Relaxed structures from a DFT study of O on P's site at the In core of the Lomer edge dislocation in InP (F-43m)

They can include metastable forms and reference structures, such as a clean host or a free molecule. Learned potentials proposed many of the starting structures, and made any amorphous part.

The defect in the dipole's cell (In280OP279, charge +3), relaxed in r2SCAN:
560
Lattice="20.6708 -20.9767 -2.0937 20.6722 20.9767 2.0832 0 0 16.707" pbc="T T T"
P 11.021 -5.577 -0.094
In 9.66 -1.254 -0.124
In 12.383 -1.255 -0.124
In 20.697 -18.753 -0.008
P 22.859 -17.252 -0.008
P 18.724 -17.199 -0.007
In 21.258 -12.768 -0.007
In 25.4 -12.806 -0.005
In 17.188 -12.62 -0.02
In 13.135 -12.452 -0.008
P 23.347 -11.265 -0.006
P 27.554 -11.348 -0.007
P 19.275 -11.194 -0.007
P 11.022 -11.099 -0.004
P 15.206 -11.057 -0.039
In 8.937 -6.941 0.004
In 13.107 -6.941 0.003
In 17.211 -6.838 0
In 21.215 -6.745 -0.005
In 25.365 -6.736 -0.007
In 29.585 -6.649 -0.008
In 33.802 -6.649 -0.009
P 6.928 -5.446 -0.013
P 15.115 -5.447 -0.014
P 19.134 -5.227 -0.006
P 23.242 -5.224 -0.007
P 27.417 -5.173 -0.007
P 35.969 -5.173 -0.009
P 31.693 -5.059 -0.008
In 1.551 -0.761 -0.004
In 5.7 -0.837 -0.01
In 16.343 -0.837 -0.012
In 20.493 -0.762 -0.008
In 24.694 -0.733 -0.007
In 38.693 -0.733 -0.011
In 28.971 -0.647 -0.008
In 34.416 -0.647 -0.009
P 9.107 -2.657 1.979
P 12.936 -2.658 1.978
In 8.541 1.999 2.032
In 13.503 1.999 2.031
P 27.509 9.919 2.046
P 20.216 -20.192 2.084
In 23.123 -15.777 2.081
In 18.994 -15.727 2.077
P 25.294 -14.328 2.08
P 21.109 -14.244 2.081
P 17.107 -14.059 2.071
In 19.306 -9.756 2.085
In 23.373 -9.763 2.082
In 27.553 -9.795 2.081
In 11.022 -9.708 2.086
In 15.231 -9.705 2.079
P 8.92 -8.339 2.083
P 13.123 -8.339 2.082
P 17.275 -8.254 2.086
P 25.455 -8.256 2.081
P 21.32 -8.221 2.083
P 29.622 -8.204 2.08
In 11.022 -4.25 2.058
In 7.009 -4.048 2.075
In 15.035 -4.048 2.074
In 18.924 -3.769 2.083
In 23.03 -3.74 2.082
In 27.268 -3.661 2.081
In 36.119 -3.662 2.079
In 31.694 -3.509 2.08
P 5.248 -2.278 2.081
P 16.796 -2.278 2.078
P 20.89 -2.214 2.082
P 25.051 -2.202 2.082
P 38.335 -2.202 2.078
P 29.366 -2.112 2.082
P 34.021 -2.112 2.08
In 4.211 2.197 2.074
In 17.833 2.197 2.07
In 22.018 2.224 2.08
In 26.106 2.254 2.081
In 37.282 2.254 2.078
In 29.917 2.76 2.081
In 33.47 2.759 2.081
P 11.022 3.212 2.072
P 6.486 3.587 2.081
P 15.557 3.586 2.079
P 19.855 3.725 2.081
P 23.991 3.777 2.081
P 27.811 4.075 2.081
P 35.576 4.075 2.08
P 31.694 4.474 2.082
In 8.946 8.019 2.085
In 13.098 8.019 2.084
In 17.315 8.171 2.086
In 21.458 8.208 2.082
In 25.527 8.356 2.065
In 29.58 8.525 2.076
P 11.022 9.61 2.086
P 15.161 9.628 2.085
P 19.368 9.711 2.084
P 23.441 9.783 2.08
In 25.505 14.139 2.086
In 17.352 14.24 2.084
In 21.5 14.232 2.083
P 19.473 15.753 2.083
P 23.581 15.75 2.082
In 20.692 -18.746 4.174
P 18.72 -17.188 4.172
P 22.858 -17.249 4.172
In 21.266 -12.771 4.17
In 25.404 -12.808 4.166
In 17.21 -12.647 4.172
In 13.135 -12.453 4.173
P 23.353 -11.267 4.168
P 27.556 -11.349 4.168
P 19.283 -11.2 4.172
P 11.022 -11.102 4.173
P 15.231 -11.096 4.172
In 8.923 -6.955 4.174
In 13.121 -6.955 4.173
In 17.21 -6.837 4.172
In 21.217 -6.745 4.171
In 25.366 -6.737 4.17
In 29.585 -6.649 4.169
In 33.802 -6.649 4.168
P 11.021 -5.597 4.173
P 6.931 -5.438 4.174
P 15.112 -5.439 4.173
P 19.135 -5.227 4.172
P 23.243 -5.223 4.171
P 27.418 -5.173 4.169
P 35.969 -5.174 4.167
P 31.693 -5.059 4.168
In 9.093 -1.539 4.174
In 12.95 -1.539 4.173
In 1.534 -0.763 4.177
In 5.629 -0.839 4.175
In 16.415 -0.839 4.173
In 20.51 -0.763 4.172
In 24.698 -0.731 4.171
In 38.689 -0.731 4.167
In 28.972 -0.645 4.17
In 34.415 -0.645 4.169
P 7.946 0.641 4.174
P 14.097 0.64 4.173
P 3.72 0.772 4.176
P 18.324 0.772 4.172
P 22.498 0.785 4.172
P 26.705 0.837 4.172
P 36.682 0.837 4.168
P 30.577 1.382 4.171
P 32.81 1.382 4.171
In 11.022 4.816 4.173
In 6.672 5.091 4.174
In 15.373 5.091 4.172
In 19.592 5.199 4.17
In 23.722 5.249 4.165
In 27.695 5.51 4.167
In 35.692 5.51 4.166
In 31.694 5.83 4.166
P 8.924 6.441 4.174
P 13.12 6.441 4.173
P 17.421 6.648 4.171
P 21.606 6.733 4.169
P 25.608 6.918 4.156
P 29.588 7.142 4.166
P 33.799 7.142 4.165
In 11.022 11.176 4.174
In 15.163 11.182 4.173
In 19.343 11.213 4.172
In 23.409 11.221 4.171
In 27.484 11.272 4.165
P 17.261 12.72 4.172
P 25.441 12.723 4.171
P 13.093 12.772 4.173
P 21.395 12.756 4.171
In 19.686 17.237 4.171
In 23.792 17.208 4.17
P 21.826 18.763 4.17
P 20.222 -20.197 6.259
In 23.119 -15.775 6.261
In 18.992 -15.726 6.266
P 25.284 -14.316 6.256
P 21.106 -14.242 6.261
P 17.106 -14.058 6.274
In 19.306 -9.756 6.259
In 23.373 -9.764 6.257
In 27.552 -9.795 6.257
In 11.022 -9.708 6.261
In 15.231 -9.705 6.266
P 8.92 -8.339 6.265
P 13.123 -8.339 6.264
P 17.275 -8.254 6.259
P 25.454 -8.256 6.258
P 21.32 -8.221 6.259
P 29.622 -8.205 6.257
In 11.021 -4.25 6.289
In 7.008 -4.048 6.274
In 15.035 -4.048 6.272
In 18.923 -3.769 6.261
In 23.03 -3.74 6.26
In 27.268 -3.662 6.258
In 36.119 -3.662 6.256
In 31.694 -3.509 6.257
P 5.247 -2.278 6.269
P 16.796 -2.278 6.267
P 20.89 -2.215 6.262
P 25.051 -2.202 6.259
P 38.335 -2.202 6.255
P 29.366 -2.113 6.258
P 34.021 -2.113 6.256
In 8.54 2 6.316
In 13.504 2 6.315
In 4.21 2.198 6.277
In 17.834 2.198 6.274
In 22.023 2.23 6.262
In 26.106 2.259 6.259
In 37.281 2.259 6.256
In 29.918 2.766 6.257
In 33.469 2.766 6.257
P 11.022 3.213 6.275
P 6.486 3.587 6.268
P 15.558 3.587 6.266
P 19.857 3.727 6.261
P 23.995 3.788 6.26
P 27.811 4.082 6.258
P 35.576 4.082 6.256
P 31.694 4.483 6.257
In 8.947 8.018 6.262
In 13.097 8.018 6.261
In 17.311 8.168 6.257
In 21.45 8.205 6.259
In 25.505 8.329 6.258
In 29.58 8.523 6.257
P 11.022 9.609 6.261
P 15.159 9.628 6.26
P 19.362 9.709 6.258
P 23.432 9.777 6.258
P 27.484 9.881 6.258
In 25.506 14.14 6.258
In 17.35 14.24 6.26
In 21.498 14.231 6.259
P 23.581 15.75 6.259
P 19.472 15.753 6.26
P 9.107 -2.657 6.369
P 12.936 -2.657 6.368
In 20.694 -18.753 8.349
P 22.855 -17.252 8.348
P 18.722 -17.199 8.349
In 21.256 -12.768 8.349
In 25.397 -12.802 8.346
P 23.345 -11.263 8.348
P 27.552 -11.346 8.346
In 8.936 -6.941 8.344
In 13.107 -6.941 8.343
In 17.21 -6.838 8.345
In 21.216 -6.746 8.347
In 25.364 -6.737 8.346
In 29.584 -6.649 8.345
In 33.802 -6.65 8.344
P 19.135 -5.227 8.349
P 23.242 -5.224 8.348
P 27.417 -5.174 8.346
P 35.97 -5.174 8.344
P 31.693 -5.059 8.345
In 24.695 -0.731 8.347
In 38.692 -0.731 8.344
In 28.971 -0.645 8.345
In 34.416 -0.645 8.344
P 22.493 0.78 8.347
P 26.703 0.835 8.346
P 36.684 0.836 8.342
P 30.577 1.382 8.343
P 32.81 1.382 8.343
In 15.384 5.108 8.349
In 27.696 5.51 8.348
In 35.691 5.51 8.347
In 31.694 5.83 8.348
P 17.431 6.66 8.347
P 21.609 6.735 8.349
P 29.588 7.142 8.349
P 33.799 7.143 8.348
In 15.163 11.181 8.349
In 19.343 11.212 8.347
In 23.409 11.221 8.345
P 17.261 12.72 8.348
P 25.441 12.723 8.344
P 13.094 12.772 8.35
P 21.395 12.755 8.347
In 19.686 17.236 8.349
In 23.792 17.207 8.348
P 21.825 18.762 8.35
In 17.187 -12.62 8.365
In 13.135 -12.451 8.354
P 19.273 -11.193 8.351
P 11.022 -11.099 8.351
P 15.206 -11.057 8.384
P 11.021 -5.577 8.44
P 6.928 -5.447 8.361
P 15.115 -5.447 8.36
In 1.55 -0.759 8.355
In 5.699 -0.837 8.359
In 16.344 -0.837 8.357
In 20.494 -0.76 8.35
P 7.947 0.575 8.385
P 14.096 0.575 8.383
P 3.744 0.746 8.355
P 18.3 0.745 8.351
In 11.022 4.828 8.365
In 6.66 5.108 8.351
In 19.597 5.202 8.351
In 23.724 5.25 8.354
P 8.92 6.449 8.352
P 13.124 6.448 8.351
P 25.609 6.919 8.36
In 11.022 11.175 8.35
In 27.484 11.272 8.351
In 9.66 -1.253 8.471
In 12.383 -1.254 8.471
P 20.222 -20.199 10.436
In 23.119 -15.776 10.436
In 18.996 -15.733 10.437
P 25.28 -14.313 10.435
P 21.105 -14.243 10.436
P 17.108 -14.069 10.44
In 19.29 -9.752 10.439
In 23.363 -9.76 10.437
In 27.548 -9.793 10.435
In 11.022 -9.715 10.437
P 25.447 -8.255 10.435
P 17.257 -8.245 10.439
P 21.306 -8.218 10.438
P 29.62 -8.204 10.434
In 7.012 -4.018 10.441
In 15.032 -4.018 10.44
In 18.918 -3.766 10.437
In 23.026 -3.739 10.436
In 27.267 -3.662 10.434
In 36.12 -3.662 10.433
In 31.694 -3.51 10.434
P 5.238 -2.27 10.442
P 16.805 -2.27 10.439
P 20.889 -2.216 10.438
P 25.05 -2.204 10.436
P 38.336 -2.204 10.432
P 29.366 -2.114 10.434
P 34.022 -2.114 10.432
In 13.535 2.029 10.449
In 4.204 2.193 10.444
In 17.84 2.193 10.44
In 22.021 2.224 10.437
In 26.106 2.254 10.436
In 37.281 2.254 10.432
In 29.917 2.759 10.433
In 33.47 2.759 10.433
P 11.022 3.214 10.443
P 6.461 3.612 10.439
P 15.583 3.611 10.437
P 19.86 3.725 10.437
P 23.993 3.778 10.437
P 27.812 4.076 10.434
P 35.575 4.076 10.432
P 31.694 4.474 10.432
In 8.944 8.022 10.441
In 13.1 8.022 10.44
In 17.318 8.174 10.437
In 21.459 8.209 10.438
In 29.581 8.525 10.439
P 11.022 9.611 10.439
P 15.163 9.631 10.438
P 19.371 9.713 10.438
P 23.442 9.784 10.438
In 25.505 14.139 10.43
In 17.352 14.24 10.437
In 21.5 14.231 10.435
P 23.581 15.749 10.436
P 19.473 15.753 10.437
In 15.18 -9.643 10.476
P 8.985 -8.253 10.487
P 13.058 -8.253 10.486
P 9.094 -2.686 10.528
P 12.95 -2.686 10.528
In 8.509 2.029 10.451
In 25.528 8.357 10.451
P 27.509 9.92 10.469
In 11.022 -4.258 10.607
In 20.694 -18.753 12.524
P 22.855 -17.252 12.524
P 18.722 -17.199 12.525
In 21.259 -12.769 12.524
In 25.398 -12.802 12.525
In 17.2 -12.636 12.526
In 13.129 -12.462 12.527
P 23.346 -11.263 12.525
P 27.552 -11.345 12.523
P 19.275 -11.196 12.526
P 11.022 -11.105 12.527
P 15.213 -11.087 12.526
In 9.13 -6.778 12.528
In 12.913 -6.778 12.527
In 17.142 -6.837 12.526
In 21.181 -6.739 12.525
In 25.351 -6.735 12.524
In 29.581 -6.649 12.522
In 33.806 -6.649 12.521
O 11.022 -5.564 12.528
P 7.009 -5.432 12.528
P 15.034 -5.433 12.526
P 19.082 -5.231 12.525
P 23.22 -5.227 12.524
P 27.409 -5.175 12.523
P 35.977 -5.176 12.521
P 31.693 -5.06 12.522
In 9.652 -1.191 12.527
In 12.392 -1.192 12.527
In 1.552 -0.759 12.529
In 5.705 -0.833 12.528
In 16.338 -0.833 12.526
In 20.492 -0.759 12.525
In 24.694 -0.732 12.523
In 38.692 -0.732 12.52
In 28.971 -0.647 12.522
In 34.416 -0.647 12.521
P 7.925 0.619 12.528
P 14.118 0.619 12.527
P 3.743 0.745 12.529
P 18.301 0.745 12.525
P 22.493 0.777 12.524
P 26.704 0.833 12.523
P 36.683 0.833 12.52
P 30.577 1.379 12.521
P 32.81 1.379 12.521
In 11.022 4.825 12.527
In 6.656 5.113 12.528
In 15.388 5.112 12.526
In 19.596 5.201 12.525
In 23.72 5.243 12.525
In 27.697 5.504 12.523
In 35.69 5.504 12.522
In 31.694 5.819 12.521
P 8.92 6.449 12.528
P 13.124 6.449 12.527
P 17.435 6.664 12.526
P 21.61 6.733 12.525
P 25.607 6.908 12.526
P 29.59 7.133 12.522
P 33.797 7.133 12.521
In 11.022 11.177 12.527
In 15.168 11.184 12.527
In 19.353 11.216 12.527
In 23.425 11.225 12.526
P 17.268 12.721 12.526
P 25.458 12.732 12.524
P 13.096 12.772 12.527
P 21.409 12.759 12.527
In 19.689 17.238 12.525
In 23.797 17.211 12.524
P 21.827 18.761 12.525
In 27.536 11.333 12.561
In 11.021 -4.259 14.445
P 9.094 -2.686 14.526
P 12.949 -2.687 14.526
P 20.223 -20.2 14.612
In 23.119 -15.775 14.611
In 18.996 -15.733 14.612
P 25.284 -14.316 14.614
P 21.106 -14.243 14.612
P 17.108 -14.069 14.612
In 19.291 -9.752 14.612
In 23.363 -9.76 14.612
In 27.548 -9.794 14.612
In 11.022 -9.715 14.617
In 15.18 -9.643 14.577
P 8.985 -8.253 14.568
P 13.058 -8.253 14.568
P 25.448 -8.255 14.612
P 17.258 -8.245 14.613
P 21.307 -8.218 14.612
P 29.62 -8.204 14.611
In 7.012 -4.018 14.615
In 15.032 -4.018 14.613
In 18.917 -3.766 14.613
In 23.026 -3.739 14.612
In 27.267 -3.662 14.611
In 36.12 -3.662 14.609
In 31.694 -3.51 14.61
P 5.239 -2.27 14.615
P 16.805 -2.27 14.612
P 20.888 -2.217 14.611
P 25.05 -2.204 14.611
P 38.336 -2.204 14.608
P 29.366 -2.114 14.611
P 34.022 -2.114 14.609
In 8.509 2.029 14.605
In 13.535 2.029 14.604
In 4.204 2.193 14.614
In 17.84 2.193 14.61
In 22.021 2.223 14.612
In 26.106 2.252 14.612
In 37.282 2.253 14.608
In 29.918 2.757 14.61
In 33.469 2.757 14.61
P 11.022 3.214 14.612
P 6.461 3.612 14.617
P 15.583 3.611 14.615
P 19.86 3.725 14.613
P 23.993 3.777 14.612
P 27.812 4.073 14.611
P 35.575 4.073 14.61
P 31.694 4.472 14.61
In 8.944 8.022 14.615
In 13.1 8.022 14.614
In 17.317 8.174 14.616
In 21.457 8.208 14.613
In 25.515 8.341 14.612
In 29.586 8.514 14.611
P 11.022 9.611 14.616
P 15.163 9.631 14.615
P 19.37 9.713 14.615
P 23.44 9.781 14.612
P 27.502 9.89 14.611
In 25.574 14.139 14.612
In 17.365 14.241 14.614
In 21.534 14.237 14.613
P 23.633 15.746 14.612
P 19.495 15.75 14.613
P 7.948 0.575 16.671
P 14.095 0.574 16.669
P 3.744 0.745 16.703
P 18.299 0.745 16.699
P 22.491 0.777 16.7
P 26.703 0.833 16.7
P 36.684 0.833 16.697
P 30.577 1.379 16.7
P 32.81 1.379 16.7
In 11.022 4.828 16.69
In 6.66 5.108 16.706
In 15.384 5.108 16.704
In 19.596 5.201 16.7
In 23.719 5.243 16.7
In 27.697 5.504 16.699
In 35.691 5.503 16.697
In 31.694 5.819 16.699
P 8.92 6.449 16.703
P 13.124 6.448 16.702
P 17.431 6.66 16.705
P 21.61 6.734 16.701
P 25.607 6.907 16.697
P 29.59 7.133 16.7
P 33.797 7.133 16.699
In 11.022 11.176 16.704
In 15.167 11.183 16.703
In 19.352 11.216 16.702
In 23.425 11.225 16.698
In 27.535 11.333 16.662
P 17.268 12.721 16.703
P 25.458 12.732 16.699
P 13.095 12.772 16.704
P 21.409 12.759 16.7
In 19.689 17.238 16.701
In 23.798 17.211 16.7
P 21.827 18.76 16.699
